Calculated properties

| formula | space group | system | functional | remark | result |
|---|---|---|---|---|---|
| amorphous multicomponent oxide with In, Ga and Zn cations in a mole ratio of 1:1:4 | - | O atom (neighbours Zn at 1.90 Å (which has 4 O), Zn at 1.90 Å (4 O), In at 2.10 Å (5 O)), pristine, quenched model 1 | LAK ΔSCF on r2SCAN geometries | not checked against measurements; a learned potential made the glass | O 1s XPS binding energy shift vs. the mean over O atoms in the defect-free film -0.66 eV |
| a-InGaZnO4 | - | O atom (neighbours Ga at 1.82 Å (which has 4 O), Zn at 1.90 Å (4 O), Zn at 2.05 Å (4 O); 2.6 Å from the defect) at interstitial H (charge -1; as H on metal; nearest metals In at 1.8 Å, In at 1.9 Å, Ga at 3.1 Å, Ga at 3.2 Å and Zn at 3.4 Å) | HSE06 ΔSCF on r2SCAN geometries | not checked against measurements; a learned potential made the glass; usually not the lowest form at this charge; includes a lasting rearrangement of the glass; without the cell's charged background, about 0.2 eV higher per unit of positive charge | O 1s XPS binding energy shift vs. the mean over O atoms in the defect-free film -0.17 eV |
| amorphous multicomponent oxide with In, Ga and Zn cations in a mole ratio of 1:1:2 | - | O atom (of a hydroxyl; neighbours Zn at 1.99 Å (which has 4 O), Zn at 2.19 Å (5 O), In at 2.28 Å (6 O); H at 0.969 Å; 0.97 Å from the defect) at interstitial H (charge -1; as a hydroxyl; nearest metals Zn at 2.4 Å, Zn at 2.5 Å, In at 2.7 Å, Zn at 2.8 Å and Zn at 3.3 Å) | r2SCAN ΔSCF | a learned potential made the glass; metals trap two of the electrons, and in HSE06 such forms are almost never as stable as charge +1; includes a lasting rearrangement of the glass; without the cell's charged background, about 0.2 eV higher per unit of positive charge | O 1s XPS binding energy shift vs. the mean over O atoms in the defect-free film 1.70 eV |
| atomistic model 2 of SiO2 on the (001) surface of silicon | - | O atom (bonded to 2 Si at 1.65 to 1.75 Å with an angle of 142°; 2.5 Å from the defect's centre; 2.1 Å into the Si from the interface) at a regular Si-Si bond with added H (charge -1; 1.6 Å into the Si from the interface) in a stack | r2SCAN ΔSCF on HSE06 geometries | atoms' shifts narrowly missed their lab check; one small model of the interface | O 1s chemical shift relative to the same atom in the absence of the defect -1.17 eV |
| hydroxylated m-HfO2(-111) slab with 2.3 singly coordinated and 2.3 bridge-bonded OH groups per nm² of surface | - | O atom (in CH3O; bonded to C, and to Hf of the surface; accepting 2 H bonds from O) of reacted SiMe3(OMe) (split into C3H9Si (on O) and CH3O (on Hf)), adsorption density 0.76 nm⁻² | PBEsol ΔSCF on r2SCAN+rVV10 geometries | not checked against measurements; other products may be lower | core-level O 1s binding-energy shift (relative to O bonded to C and Si in gaseous SiMe3(OMe)) -1.46 eV |
| HfZrO4 | Pc | F on O's site, polar orthorhombic phase, Hf and Zr in alternate (001) planes, charge +1, on the O site with 2 Hf at 2.04 to 2.13 Å and 1 Zr at 2.17 Å, atom: O with 2 Hf at 2.11 to 2.14 Å and 2 Zr at 2.17 to 2.30 Å, 4.2 Å from the defect | HSE06 ΔSCF on r2SCAN geometries | such values missed their lab check | O 1s binding energy shift with respect to the corresponding site in the pristine bulk 0.38 eV; O 1s core-level binding energy shift relative to the average over O sites in the perfect crystal 0.61 eV |
| amorphous In-Zn oxide (In:Zn = 1:3) | - | O atom (neighbours Zn at 1.90 Å (which has 4 O), In at 2.12 Å (5 O), Zn at 2.17 Å (5 O), In at 2.18 Å (6 O)), defect-free, quenched sample 3 | LAK ΔSCF on r2SCAN geometries | not checked against measurements; a learned potential made the glass | O 1s XPS binding energy shift vs. the mean over O atoms in the defect-free film 0.24 eV |
| MIM structure with a monoclinic HfO2(010) dielectric, TiN(001) electrodes and 7.5 × 10¹⁴ cm⁻² of excess O | - | O atom (bonded to 1 Si at 1.73 Å and 3 Hf at 2.26 to 2.27 Å; bonded to the added Si; 4.4 Å into the monoclinic HfO2(010) from the electrode's outer plane) at Si on Hf's site (3.4 Å into the monoclinic HfO2(010) from the electrode's outer plane) in a stack | PBEsol ΔSCF on r2SCAN geometries | atoms' shifts narrowly missed their lab check; one small model of the interface | O 1s chemical shift relative to the same atom in the absence of the defect 1.15 eV; initial-state part of the defect-induced O 1s BE shift (same atom, with vs. without the defect) 0.86 eV; ΔEB^final(O 1s), screening term only, vs. the same atom without the defect 0.29 eV |
| a-HfO2-coated a-SiO2 | - | O atom (bonded to 3 Hf at 2.08 to 2.13 Å; 2.1 Å from the defect's centre; 5.2 Å into the amorphous HfO2 from the interface) at an O vacancy (charge +2; 5.5 Å into the amorphous HfO2 from the interface) in a stack | PBEsol ΔSCF on HSE06 geometries | atoms' shifts narrowly missed their lab check; one small model of the interface | O 1s binding energy shift relative to the average inside the defect-free amorphous HfO2 0.33 eV; initial-state component of the O 1s binding-energy shift, referenced to the average peak position inside the pristine a-HfO2 0.38 eV; final-state relaxation component of the oxygen 1s photoemission shift from the average line inside the amorphous HfO2 before the defect is introduced -0.05 eV |
| dried amorphous SiO2, with strained, exposed Si and 1.4 free OH per nm² | - | O atom (bonded to O and Si of the surface) of adsorbed atomic O, coverage 0.69 per nm² | HSE06 ΔSCF on r2SCAN+rVV10 geometries | not checked against measurements; one small patch, and a learned potential made the glass; the surface is metastable, as it has a lower form; a bond of the surface opens; less sure, as electrons probably drifted into a level that the hole pulls down | ΔBE(O 1s) vs. gas-phase H2O (reference O bonded to 2 H) -0.32 eV |
| bare NiSi(010), in the setting Pnma, whose b is the shortest axis | - | O atom (bonded to H and C, and to Si of the surface) of intact adsorbed MeOH, coverage 0.89 per nm² | PBEsol ΔSCF on r2SCAN+rVV10 geometries | not checked against measurements; the thin slab distorts; the surface is metastable, as it has a lower form | core-level O 1s binding-energy shift (relative to O bonded to H and C in gaseous MeOH, after adding the adsorbate-free surface's work function) -0.37 eV |
| hydroxylated α-Al2O3(0001), with 15.3 bridging OH per nm² | - | O atom (in C2H6AlO3; bonded to C and O; accepting an H bond from O) of the adsorbed product of the step O-AlMe2* + O3 → O-AlMe(OOOMe)* (earlier: AlMe3 monomer binds at O-H and loses Me as CH4), coverage 0.73 per nm² | PBEsol ΔSCF on r2SCAN+rVV10 geometries | not checked against measurements; the product may have lower forms; less sure, as electrons probably drifted into a level that the hole pulls down | ΔEB(O 1s) relative to O-bound O in O3 gas -4.15 eV |
| a-HfO2-coated a-InGa3Zn2O8 | - | O atom (bonded to 2 Ga at 1.86 to 1.87 Å and 1 Zn at 2.00 Å; 3.6 Å into the amorphous InGa3Zn2O8 from the interface) in a stack | HSE06 ΔSCF | atoms' shifts narrowly missed their lab check; one small model of the interface | O 1s core-electron binding energy shift (ΔCEBE), with the a-InGa3Zn2O8 interior average set to zero 0.29 eV |
| a-ZrO2-coated a-Al2O3 | - | O atom (bonded to 4 Zr at 2.10 to 2.43 Å; 1.1 Å into the amorphous ZrO2 from the interface) in a stack | PBEsol ΔSCF on HSE06 geometries | atoms' shifts narrowly missed their lab check; one small model of the interface | O 1s core-electron binding energy shift (ΔCEBE), with the a-ZrO2 interior average set to zero 0.54 eV; initial-state contribution to the O 1s core-level shift relative to the mean line inside the amorphous ZrO2 0.39 eV; final-state (relaxation) component of the O 1s chemical shift referenced to the mean peak position inside the amorphous ZrO2 0.15 eV |
| hydroxyl-covered hexagonal La2O3(0001) bearing 10.0 OH groups per square nanometer | - | O atom (in ClMoO2; bonded to Mo) of the adsorbed product of the step O-H* + MoO2Cl2 → O-MoO2Cl* + HCl, adsorption density 0.83 nm⁻² | r2SCAN ΔSCF on r2SCAN+rVV10 geometries | its lab check passed, but had no case like this; one of several forms of this termination; the surface is metastable, as it has a lower form; the substrate's O line converged slowly; the product may have lower forms; a little less sure, as it converged slowly | binding energy offset of the oxygen 1s photoemission peak from the substrate's own peak 2.43 eV; final-state contribution to the O 1s core-level shift relative to the substrate peak 0.15 eV |